DFT-r2SCAN gives Sr4InGa2 (R-3m) an absorption cross section per unit volume of a small sphere in water from 400 to 700 nm of 31 μm²/μm³ and an absorption cross section per unit volume of a small sphere in water from 700 to 1350 nm of 5.4 μm²/μm³.
DFT-r2SCAN predicts that Cd(BH4)2 (P42nm) has a Cd 4d electron count per atom (filled states) of 10, a barycentre of the filled part of the Cd 4d band referenced to the valence band edge Ev of -6.43 eV, a B 2p electron count per atom (filled states) of 2.9, a barycentre of the filled part of the B 2p band referenced to the valence band edge Ev of -1.29 eV, a H 1s electron count per atom (filled states) of 1.0 and a barycentre of the filled part of the H 1s band referenced to the valence band edge Ev of -2.72 eV.